DFT results

1. PbZnSSe (P3m1), at 4 GPa: DFT (PBE) atomic volume 26.6 Å³/atom
2. ZrTiS2Se2 (P3m1): PBE+D3(BJ) atomic volume 21.2 Å³/atom
3. magnesium cadmium zinc oxide (MgCdZn4O6) (Cm), -2.4% strain applied along the [010] axis: SevenNet-l3i5+D3(BJ) (machine-learned potential) atomic volume 12.7 Å³/atom
4. intermetallic AuCuSn2 (P3m1): LAK atomic volume 22.2 Å³/atom